- ordered W0.5Mo0.5Se2, freestanding sheet: HSE03 ionization potential 5.50 eV
- WVSi4 in No. 12: SevenNet-l3i5 (machine-learned potential) (remark: without LO-TO splitting) highest phonon wavenumber at q = 0 (without LO–TO splitting) 432 cm^-1